Q: What does HSE06 on r2SCAN geometries give for an In atom (neighbours O at 2.10, 2.12, 2.14, 2.17 and 2.23 Å; nearest metal Ga at 3.15 Å; 2.13 Å from the defect) at an O vacancy (charge +1; the missing O was bonded to 1 In and 2 Ga; nearest metals Ga at 1.7 Å, In at 2.1 Å, Ga at 2.3 Å, Ga at 3.2 Å and Ga at 3.7 Å) in amorphous InGaZnO_x (In/Ga/Zn molar ratio 2/3/1) (remark: not checked against measurements; a learned potential made the glass; this method's Ga and In couplings were 30 to 70% too small in two measured radicals; the isotropic part lacks core polarization; this form is never the stable one in HSE06)?
A: The a_iso(¹¹⁵In) is 380 MHz, the smallest-magnitude eigenvalue of the In-115 hyperfine matrix is 355 MHz, the principal value of A(¹¹⁵In) with the second-largest magnitude is 357 MHz and the principal hyperfine parameter Aii of ¹¹⁵In (largest in magnitude) is 428 MHz.

Q: What does r²SCAN give for an In atom (neighbours O at 2.10, 2.15, 2.17, 2.25, 2.27 and 2.54 Å; nearest metal Ga at 3.00 Å; 3.88 Å from the defect) at an O vacancy holding one H (charge 0; as H on metal; the missing O was bonded to 1 In, 1 Ga and 1 Zn; nearest metals Ga at 1.8 Å, Zn at 2.1 Å, In at 2.5 Å, Zn at 2.7 Å and Zn at 3.2 Å) in amorphous form of InGaZnO4 (remark: not checked against measurements; a learned potential made the glass; it may ionize in a larger cell; this method's Ga and In couplings were 30 to 70% too small in two measured radicals; the isotropic part lacks core polarization; this form is never the stable one in HSE06)?
A: The a_iso(¹¹⁵In) is 215 MHz, the smallest-magnitude eigenvalue of the In-115 hyperfine matrix is 211 MHz, the principal value of A(¹¹⁵In) with the second-largest magnitude is 212 MHz and the principal hyperfine parameter Aii of ¹¹⁵In (largest in magnitude) is 223 MHz.

Q: What does HSE06 on r2SCAN geometries give for an In atom (neighbours O at 2.08, 2.11 and 2.15 Å; nearest metal Zn at 2.70 Å; 2.45 Å from the defect) with the most spin in its sphere at an O vacancy holding one H (charge 0; as H on metal; the missing O was bonded to 1 In, 1 Ga and 2 Zn; nearest metals Ga at 1.8 Å, Zn at 2.3 Å, In at 2.5 Å, Zn at 2.5 Å and Ga at 3.4 Å) in amorphous In-Ga-Zn oxide (In:Ga:Zn = 1:1:2) (remark: not checked against measurements; a learned potential made the glass; this method's Ga and In couplings were 30 to 70% too small in two measured radicals; the isotropic part lacks core polarization; this form is never the stable one in HSE06)?
A: The a_iso(¹¹⁵In) is 5658 MHz, the smallest-magnitude eigenvalue of the In-115 hyperfine matrix is 5556 MHz, the principal value of A(¹¹⁵In) with the second-largest magnitude is 5562 MHz and the principal hyperfine parameter Aii of ¹¹⁵In (largest in magnitude) is 5858 MHz.

Q: What does LAK on r2SCAN geometries give for an In atom (neighbours O at 2.04, 2.11, 2.15, 2.18 and 2.22 Å; nearest metal Ga at 2.94 Å; 4.61 Å from the defect) at an O vacancy (charge +1; the missing O was bonded to 1 In and 2 Ga; nearest metals Ga at 1.7 Å, In at 2.2 Å, Ga at 2.7 Å, In at 3.4 Å and Ga at 3.4 Å) in amorphous InGaZnO_x (In/Ga/Zn molar ratio 1/4/1) (remark: not checked against measurements; a learned potential made the glass; the isotropic part lacks core polarization; this form is never the stable one in HSE06)?
A: The a_iso(¹¹⁵In) is 196 MHz, the smallest-magnitude eigenvalue of the In-115 hyperfine matrix is 189 MHz, the principal value of A(¹¹⁵In) with the second-largest magnitude is 190 MHz and the principal hyperfine parameter Aii of ¹¹⁵In (largest in magnitude) is 208 MHz.